DFT results

At the r²SCAN level, a Ga atom (bonded to 4 O; 3.38 Å from the defect) at interstitial H (charge +1; as a hydroxyl; nearest metals In at 2.8 Å, Zn at 2.9 Å, In at 3.0 Å, Zn at 3.0 Å and In at 3.1 Å) in low-density amorphous InGaZnO₄ (5.24 g/cm³) (remark: not checked against measurements; a learned potential made the glass; includes a lasting rearrangement of the glass; without the cell's charged background, about 0.2 eV higher per unit of positive charge; with the core hole its sign may differ) shows an initial-state Ga 1s core-level shift (CLS) from the mean Ga binding energy in the defect-free film of 0.31 eV and an initial-state gallium 1s core-electron binding energy minus that of the same atom without the defect of 0.20 eV.
At the r2SCAN+rVV10 level, the etch step (*O)2Si(OH)2 + H2O(g) → (*O)Si(OH)3 + *OH (H2O breaking the Si-O back bond) on α-quartz SiO₂(0001) with 9.7 geminal OH groups per nm² (1.44 nm² surface cell) shows a Si-O distance of the newly formed bond in the product of 1.63 Å and an O-H distance of the newly formed bond in the product of 0.98 Å.